First-principles data

Task: estimate the r2SCAN result for LiBeSb in P63mc.
Answer: mean Bader charge (Li) 0.88 e, mean Bader charge (Be) 1.34 e and mean Bader charge (Sb) -2.22 e

Q: What does r2SCAN give for tetragonal VMoNi in No. 129?
A: The interband ε2 (0.5 eV) is 48, the interband ε2 (0.75 eV) is 39, the interband ε2 (1 eV) is 49, the interband ε2 (1.25 eV) is 50, the interband ε2 (1.5 eV) is 54 and the interband ε2 (2 eV) is 41.

Task: estimate the r2SCAN+rVV10 result for orthorhombic Rb$_2$NaAgCl$_5$ in No. 36.
Answer: mean Bader charge (Rb) 0.86 e, mean Bader charge (Na) 0.88 e, mean Bader charge (Ag) 0.81 e and mean Bader charge (Cl) -0.68 e

Task: estimate the r2SCAN result for orthorhombic Sc$_2$ZrMoO$_8$ in No. 65.
Answer: electrons per atom (filled shells, O 2p) 4.9 and band centre from the valence band top (filled shells, O 2p) -2.42 eV

Task: estimate the r2SCAN result for trigonal NaLi$_2$LaP$_2$ in No. 164.
Answer: electron density of states mass 1.4 m_e, effective density of conduction states at 300 K 4.1e+19 per cm³, distance to the next conduction band 1.36 eV, hole mass 0.61 m_e, hole density of states mass 1.1 m_e and effective density of valence states at 300 K 2.9e+19 per cm³

Q: What does r2SCAN give for ThCu2Ge2 in I4/mmm?
A: The plasma frequency is 3.62 eV, the rms Fermi velocity is 5.20 ×10⁵ m/s, the resistivity times mean free path is 21.2 ×10⁻¹⁶ Ω m², the lowest plasma frequency is 3.22 eV, the highest plasma frequency is 3.81 eV and the resistivity times mean free path along best axis is 20.3 ×10⁻¹⁶ Ω m².

Task: estimate the r2SCAN result for LaEuGa3O7 in Cmm2.
Answer: magnetisation 0.47 T and spin polarisation at Fermi level 89 %

Q: What does r2SCAN+rVV10 give for tetragonal SmSbTe in No. 129?
A: The unscreened plasma energy of free electrons is 4.23 eV, the least unscreened plasma energy over polarisations is 1.06 eV, the lowest plasmon is 16.08 eV, the sunlight absorbed by an opaque piece is 52 %, the daylight through a 10 nm film is 52 % and the width of hyperbolic range is 0.49 eV.